reaction Ru(CH2CHCH2)2(cod)(g) + 3 H2(g) → Ru(s) + 7 C2H4(g), cod: 1,5-cyclooctadiene
functional: ωB97M-V with measured sublimation enthalpies
remark: this method missed its lab check
ΔrH(298 K): 1.08 eV

reaction MoOCl4(g) + 3/2 N2H4(g) → Mo(s) + 3/2 N2(g) + 4 HCl(g) + H2O(g)
functional: CCSD(T) with measured sublimation enthalpies
ΔrH(298 K): -2.38 eV